First-principles data

Calculations on Cs2US4 (I4/mmm) with DFT-HSE06 yield a calculated width of the largest electronic gap close to EF of 1.647 eV and a calculated E_LUMO − E_HOMO of 1.647 eV.
With DFT-PBEsol, we obtain for monoclinic K₂CdCl₄ (C2/m, No. 12) a calculated width of the largest electronic gap close to EF of 3.579 eV and a calculated E_LUMO − E_HOMO of 3.579 eV.